First-principles data

- quartz (SiO₂) [P3₂21], missing O atom, charge +1, spin 1/2, about C1 symmetry, nucleus: O with 2 Si at 1.61 to 1.62 Å, 1.62 Å from the atom with the most spin, the highest in isotropic coupling's size of 3 such: r2SCAN on HSE06 geometries (remark: this charge is never the stable one; in a test radical the isotropic part was over 25% off the all-electron value) a_iso(¹⁷O) -99.2 MHz, anisotropic ¹⁷O hyperfine coupling constant b (A∥ = a + 2b) -8.53 MHz